Simulation summary

| crystal | symmetry | case | method | remark | result |
|---|---|---|---|---|---|
| the gas-phase oxidative addition W(CO)5 + H2S → WH(SH)(CO)5 | - | - | ωB97X-D3(BJ) | the path may end in a higher isomer of the product | reaction entropy ΔSr (298 K, 1 bar) -139.0 J/(mol K); change in zero-point energy on reaction 5.1 kJ mol⁻¹ |
| AuAl2 | Fm-3m | Sb migration by the vacancy mechanism, on Al's site, paired with a vacancy of Al | r2SCAN | this method missed its lab check | diffusion activation energy at constant vacancy concentration 0.76 eV |